Simulation summary

Formula, Space group, Case, experimental value, Theory, Remark, net magnetic moment μ [μB per atom]
spinel Mn2TiO4, Fd-3m, -, saturation moment per atom 0.071 μB (β), DFT (PBEsol), not the ground state, 1.43
Mn-Sn compound Mn3Sn, -, "thin (0001)-oriented layer, t ≈ 8 Å, outermost Mn atoms replaced with Ni", -, PBE+D2, -, 1.19
tetragonal Co-Pt-Ni compound CoPtNi, "I4mm, no. 107", "(1 1 0) surface plane, 7.4-Å-thick slab", -, DFT (PBEsol), -, 0.95
monoclinic FePS3, "C2/m, no. 12", -, -, DFT (PBE), -, 0.77
orthorhombic silver cobalt gallium oxide AgCoGaO3, "Pmn21, no. 31", "(1 0 0) surface plane, 8.0-Å-thick slab", -, DFT (PBE), -, 0.50
VFe2CoN, Pmmm, -, -, DFT (PBEsol), doubtful, 0.76
monoclinic MgCuClBr3, "Cm, no. 8", "two-dimensional (2D) nanosheet, 2-layer", -, PBE+D3(BJ), -, 0.15
D03 Fe3Ni, -, "(1 1 0) surface plane, 7.9-Å-thick slab", -, DFT-LDA, -, 2.15
CoFe, R-3m, "(11-20) surface, 7.4 Å film", -, DFT (PBEsol), -, 2.13
rhombohedral Co-Ag compound CoAg, "R-3m, no. 166", "(11-20) surface plane, 9.5-Å-thick slab", -, DFT (PBE), -, 0.88
monoclinic Fe-Co compound FeCo4, "C2/m, no. 12", "(1 0 0) surface plane, 7.1-Å-thick slab", -, DFT (PBEsol), -, 1.84
L21 FeCo2Ge, -, "(1 1 0) surface plane, 8.0-Å-thick slab", -, DFT (PBEsol), -, 1.28
monoclinic Pt-Ni compound Pt3Ni4, "C2/m, no. 12", "(1 0 0) surface plane, 10.7-Å-thick slab", -, r2SCAN meta-GGA, -, 0.65
orthorhombic CrGe2Se3, "Immm, no. 71", -, -, SCAN, -, 0.67
β-MnB, -, "(0 0 1) surface plane, 6.2-Å-thick slab", -, DFT (PBE), -, 0.83
monoclinic cobalt nickel tin sulfide CoNi2Sn2S2, "C2/m, no. 12", -, -, r2SCAN meta-GGA, -, 0.21
tetragonal Co-Cu compound CoCu, "P4/mmm, no. 123", -, -, TPSS, -, 0.87
trigonal strontium manganese arsenide SrMn2As2, "P-3m1, no. 164", "(11-20) surface plane, 7.9-Å-thick slab", -, r2SCAN meta-GGA, not the ground state, 1.48
cubic potassium sodium cobalt fluoride K2NaCoF6, "F-43m, no. 216", -, -, DFT (PBEsol), -, 0.40
tetragonal cobalt boride Co2B, "I4/mcm, no. 140", -, "saturation moment per atom 0.507 μB (Al2Cu type, bulk magnetic measurements)", DFT (PBEsol), doubtful, 0.67
tetragonal strontium iron arsenide SrFe2As2, "I4/mmm, no. 139", "(1 0 1) surface plane, 3.8-Å-thick slab", -, DFT-LDA, -, 0.80
L12 Ni3Mn, Pm-3m, -, "saturation moment per atom 1.015 μB (ordered, annealed 3 weeks at 470 C, extrapolated to infinite field and 0 K, specific magnetization)", DFT (PBEsol), -, 1.15
monoclinic chromium selenide Cr3Se4, "C2/m, no. 12", "(0 0 1) surface plane, 16.8-Å-thick slab", -, DFT-LDA, -, 1.35
orthorhombic vanadium niobium oxide VNbO4, "Cmmm, no. 65", -, -, r2SCAN meta-GGA, -, 0.32